DFT results

r2SCAN+U run on CaFe5O15Sr4 (P4/m) finished: elastic modulus c11 = 296 GPa, elastic modulus c12 = 95.8 GPa, elastic modulus c13 = 106 GPa, elastic modulus c33 = 291 GPa, elastic modulus c44 = 108 GPa, elastic modulus c66 = 95.4 GPa